At the r2SCAN level, NbMoW6 (Pmmm, orthorhombic) shows a V/N of 16.1 Å³/atom.